Simulation summary

Compound, Method, Result
hexagonal Mg (101̄0) on trigonal Mg₃Nb₆O₁₁ (0001), r2SCAN+rVV10, minimum distance across the interface d_min 2.02 Å; dipole potential step across the interface 0.968 eV
NaCl-type KH (100) on α-CaF₂ (111), r2SCAN+rVV10, separation work 0.216 J/m²; minimum distance across the interface d_min 2.73 Å; dipole potential step across the interface -0.394 eV